HSE06 hybrid DFT predicts that CsRb3P2I10 in Pmm2 has a computed bandgap energy of 2.53 eV.